{"compound": "oxidative addition RhCl(CO)(g) + CH4(g) → RhH(CH3)Cl(CO)(g)", "method": "transition-state theory with Eckart tunneling on ωB97M-V//ωB97X-D3(BJ)", "remark": "this method missed its lab check on rates; needs a change of spin, so may be far slower; may be far slower at low pressure", "log10 of the reaction probability per collision (100 °C, singlet path, high-pressure limit)": -5.5, "log10 of the reaction probability per collision (200 °C, singlet path, high-pressure limit)": -5.0, "log10 of the reaction probability per collision (300 °C, singlet path, high-pressure limit)": -4.7, "log10 of the reaction probability per collision (400 °C, singlet path, high-pressure limit)": -4.4}
{"compound": "gas-phase formation of Al(HCOO)(CH3)2 and HCl from Al(CH3)2Cl and HCOOH by protonolysis", "method": "transition-state theory with Eckart tunneling on ωB97M-V//ωB97X-D3(BJ)", "remark": "this method missed its lab check on rates; overstated, as the saddle lies below the reactants", "log10 of the reaction probability per collision (100 °C, high-pressure limit)": -2.5, "log10 of the reaction probability per collision (200 °C, high-pressure limit)": -3.0, "log10 of the reaction probability per collision (300 °C, high-pressure limit)": -3.3, "log10 of the reaction probability per collision (400 °C, high-pressure limit)": -3.4}
{"compound": "bare Mo(110) surface", "system": "reaction MoOF4 → MoOF3* + F* at a full inhibitor layer of acetylacetone (enol) (bound by Hacac → C5H7O2* + ½ H2; 3.3 per nm²), less one molecule per cell,, 1.54 nm² cell, gas at 10 Pa", "method": "transition-state theory on r2SCAN+rVV10", "remark": "not checked against measurements; an upper limit; with estimated vibrations", "log10 of the reaction probability per collision (400 °C)": 0.0}
{"compound": "bare W(110) surface", "system": "reaction Mo(C6H6)2 → C12H11Mo* + H* (by C-H scission) at a full inhibitor layer of (dimethylamino)trimethylsilane (bound by SiMe3(NMe2) → SiC5H14N* + ½ H2; 2.0 per nm²), less one molecule per cell,, 1.48 nm² cell, gas at 10 Pa", "method": "transition-state theory on r2SCAN+rVV10", "remark": "not checked against measurements; a structure isn't fully relaxed; with estimated vibrations", "log10 of the reaction probability per collision (250 °C)": 0.0}
{"compound": "gas-phase reaction MoOF4 + Si(OH)(OSiH3)3 → Mo(OSi(OSiH3)3)(OH)F4", "system": "second reactant: a molecular model of a lone silanol; surface modeled: silica", "method": "transition-state theory with Eckart tunneling on ωB97M-V//ωB97X-D3(BJ) (ωB97X-V for some structures)", "remark": "not checked against measurements", "log10 of the reaction probability per collision (100 °C, high-pressure limit)": -18.4, "log10 of the reaction probability per collision (200 °C, high-pressure limit)": -16.1, "log10 of the reaction probability per collision (300 °C, high-pressure limit)": -14.5, "log10 of the reaction probability per collision (400 °C, high-pressure limit)": -13.4}
{"compound": "a-SiO2 with an OH site density of 4.1 sites/nm²", "system": "reaction O-H* + SiMe2(nOct)(NMe2) → O-SiMe2(nOct)* + HNMe2 (SiMe2(nOct)(NMe2) = (dimethylamino)dimethyl(octyl)silane), 2.90 nm² cell, gas at 10 Pa", "method": "transition-state theory on HSE06-D3(BJ)//r2SCAN+rVV10", "remark": "r2SCAN+rVV10 missed its lab check on sticking probabilities; a lower path may exist; no saddle was found; one patch of a glass that a learned potential made; the slab has a lower form", "log10 of the reaction probability per collision (250 °C)": -2.8}
{"compound": "the gas-phase ligand exchange MoI4 + SiH2Cl2 → MoClI3 + SiH2ClI", "method": "transition-state theory with Eckart tunneling on ωB97M-V//ωB97X-D3(BJ)", "remark": "not checked against measurements", "log10 of the reaction probability per collision (100 °C, high-pressure limit)": -17.2, "log10 of the reaction probability per collision (200 °C, high-pressure limit)": -14.6, "log10 of the reaction probability per collision (300 °C, high-pressure limit)": -12.9, "log10 of the reaction probability per collision (400 °C, high-pressure limit)": -11.8}
{"compound": "amorphous Si3N4 with 4.3 NH2 and 4.3 NH per nm²", "system": "reaction Mo(PhEt)2 → Mo(PhEt)* + PhEt (Mo(PhEt)2 = bis(ethylbenzene)molybdenum), 1.16 nm² cell, gas at 10 Pa", "method": "transition-state theory on rev-vdW-DF2//r2SCAN+rVV10", "remark": "this method missed its lab check on sticking probabilities; a lower path may exist; a structure isn't fully relaxed; an upper limit; from a constrained structure, not a true saddle; its edge-sharing tetrahedra may be unusually reactive; one patch of a glass that a learned potential made; the slab has a lower form; with estimated vibrations", "log10 of the reaction probability per collision (250 °C)": -16.9}